DFT results

(1 0 0)-oriented WNb surface (P4/nmm), 11.3 Å film by GGA-PBEsol → calculated band gap 0.00 eV
(0 0 1)-oriented NiCoSi surface (Pnma), 10.5 Å film by HISS → calculated band gap 0.00 eV
GaAgCa2N (P21/m) by BEEF-vdW → calculated band gap 0.00 eV
(11-20)-oriented Cd4MgS3Se2 surface (R3m), 8.3 Å film by r²SCAN → calculated band gap 2.16 eV
(10-10)-oriented V3Ag2S6Te surface (P-62m), 14.1 Å film by SG4 → calculated band gap 0.00 eV
CsCl-type barium telluride by PBEsol0 → calculated band gap 2.04 eV
(10-10)-oriented In2CuNi2 surface (P-3m1), 14.3 Å film by HSE → calculated band gap 0.00 eV
Cu2ScYO2Te2 (P4mm) by r²SCAN → calculated band gap 0.73 eV
(0 1 0)-oriented AlIn2P3 surface (Cmc21), 10.5 Å film by HSE → calculated band gap 1.91 eV
SnAgBaNaSe4 (I-4) by N12-SX → calculated band gap 1.68 eV
YbCeSe3 (Cmcm), (110) surface, 7.6 Å film by r²SCAN (remark: doubtful: the gap is so narrow that the bands may be crossed or inverted; 4f levels left out) → calculated band gap 0.12 eV
Ga3Tl3Se4Te2 (Cm) by PBEsol0 → calculated band gap 0.72 eV
(1 0 0)-oriented MoTi4C4 surface (I4/m), 6.8 Å film by HSE → calculated band gap 0.00 eV
(1 0 0)-oriented Zn2Cd3S5 surface (C2), 17.9 Å film by HSE → calculated band gap 2.00 eV
(1 0 0)-oriented IrHfCa surface (P4/nmm), 11.2 Å film by HSE → calculated band gap 0.00 eV
Pt2La8Se2Te3S (C2/m) by HSE → calculated band gap 0.00 eV
(1 0 0)-oriented SnLaO surface (P4/nmm), 10.1 Å film by LDA → calculated band gap 0.00 eV
AlB3N3P (Imm2) by TM → calculated band gap 0.00 eV
InAl4LiS4Se4 (P-42m) by SCAN+rVV10 → calculated band gap 2.29 eV
Al3Zr2 (Fdd2) by LDA → calculated band gap 0.00 eV
In3Ti (I4/mmm) by PBEsol+DMFT → calculated band gap 0.00 eV
Mg4Zr4ZnCd (Cmmm) by HSE → calculated band gap 0.00 eV
Zn2Hg3Te5 (Imm2) by GGA-PBEsol → calculated band gap 0.00 eV
(1 0 0)-oriented In5Pt surface (I4/mcm), 10.5 Å film by rev-vdW-DF2 → calculated band gap 0.00 eV